First-principles data

Task: estimate the mBEEF result for the magnesium indium telluride MgIn2Te4 [I4/m, no. 87].
Answer: E_form -0.5 eV per atom

Task: estimate the revTPSS result for the V-Ru compound VRu [P4/mmm, no. 123].
Answer: E_form -0.2 eV per atom

Task: estimate the r2SCAN result for the palladium germanide PdGe [P213, no. 198].
Answer: E_form -0.3 eV per atom

Task: estimate the LDA result for AgNaBeSiSe4 [I-4, no. 82].
Answer: E_form -0.6 eV per atom

Q: What does MACE-MPA-0 (machine-learned potential) give for the scandium oxide Sc2O [P63mc, no. 186]?
A: The E_form is -2.0 eV per atom.

Task: estimate the PBEsol result for the La-Mg-Cu compound LaMg2Cu2 [I4/mmm, no. 139].
Answer: E_form -0.1 eV per atom

Q: What does r2SCAN give for Al2GaB2Sb5 [R3m, no. 160]?
A: The E_form is 0.1 eV per atom.

Q: What does PBEsol give for Cd2SPo [I-42d, no. 122]?
A: The E_form is -0.4 eV per atom.

Task: estimate the LDA result for the indium gallium aluminum phosphide In2GaAlP4 [I-4, no. 82] (remark: doubtful: it includes the strain energy of another functional's geometry).
Answer: E_form -0.4 eV per atom

Task: estimate the PET-OMat-S (machine-learned potential) result for Zr3ScFe2Pd2 [I4mm] (remark: doubtful: it relaxed to a cell whose proportions differ from the given one's by over 8%).
Answer: E_form -0.5 eV per atom

Q: What does PBEsol give for the cesium lithium rhodium chloride Cs2LiRhCl6 [P-3m1, no. 164]?
A: The E_form is -1.6 eV per atom.

Task: estimate the LDA result for TeCl [C2/m, no. 12].
Answer: E_form -0.5 eV per atom

Task: estimate the AM05 result for the Sr-Ca-Rh-Zn compound SrCaRh2Zn [Imm2, no. 44].
Answer: E_form -0.3 eV per atom

In the lab, HfSi (Pnma) shows a formation enthalpy of -142 kJ/mol (298 K).
Q: What does r²SCAN-L give for the hafnium silicide HfSi [P63/mmc, no. 194] (remark: doubtful: it includes the strain energy of another functional's geometry)?
A: The E_form is -0.2 eV per atom.

Q: What does LDA give for the gallium scandium indium nitride GaSc2In3N6 [P3m1, no. 156] (remark: doubtful: it includes the strain energy of another functional's geometry)?
A: The E_form is -0.8 eV per atom.

Q: What does HSE06 give for Cu3PS4 [I-42m, no. 121] (remark: doubtful: it includes the strain energy of another functional's geometry)?
A: The E_form is -0.4 eV per atom.

Q: What does vdW-DF give for Mg3Mn2HgS6 [P3m1] (remark: not the ground state; doubtful: it includes the strain energy of another functional's geometry)?
A: The E_form is -1.2 eV per atom.

Q: What does LDA give for Mg4Ca2SSe5 [P-1, no. 2]?
A: The E_form is -1.5 eV per atom.

Q: What does RPA@r²SCAN give for Mn5Ni [P-62m]?
A: The E_form is 0.0 eV per atom.

Task: estimate the PBEsol result for FeScB2O6 [R-3, no. 148] (remark: not the ground state).
Answer: E_form -2.4 eV per atom

Task: estimate the PBEsol result for Sr2Rh [Fm-3m].
Answer: E_form -0.1 eV per atom

Q: What does optB86b-vdW give for Rb2Sn2PSb [P3m1] (remark: doubtful: it includes the strain energy of another functional's geometry)?
A: The E_form is -0.4 eV per atom.

Task: estimate the PBEsol result for MoGe2C3 [P3m1, no. 156].
Answer: E_form 0.5 eV per atom

Q: What does HSE06 give for Ga3SnCN3 [Pm] (remark: doubtful: it includes the strain energy of another functional's geometry)?
A: The E_form is -0.1 eV per atom.

Task: estimate the r2SCAN result for the indium gallium vanadium arsenide InGaV2As4 [Amm2, no. 38].
Answer: E_form -0.2 eV per atom

Task: estimate the HSE06 result for AgNi2Ga [P4/mmm].
Answer: E_form -0.1 eV per atom

Task: estimate the PET-OMat-S (machine-learned potential) result for CuCaSiGe2 [I4mm, no. 107].
Answer: E_form -0.3 eV per atom

Task: estimate the optB86b-vdW result for the titanium niobium boride Ti3NbB4 [Cm, no. 8] (remark: doubtful: it includes the strain energy of another functional's geometry).
Answer: E_form -0.8 eV per atom

Task: estimate the MACE-MPA-0 (machine-learned potential) result for Tl2SbBi [I-42d].
Answer: E_form 0.2 eV per atom

Q: What does LDA give for Sn3TiS6Se2 [R-3m, no. 166] (remark: doubtful: it includes the strain energy of another functional's geometry)?
A: The E_form is -0.6 eV per atom.

Task: estimate the r²SCAN+rVV10 result for Sb2Ga2AlN5 [R3m, no. 160] (remark: doubtful: it includes the strain energy of another functional's geometry).
Answer: E_form -0.2 eV per atom

Q: What does r2SCAN give for the Sr-Cd compound SrCd5 [P6/mmm, no. 191]?
A: The E_form is -0.2 eV per atom.